PBEsol predicts that a neutral scandium monovacancy (VSc) in Sr₂Sc₂Bi₂S (space group I4/mmm, no. 139) (35-atom supercell, referenced to the pure elements) has an E_form of 0.36 eV.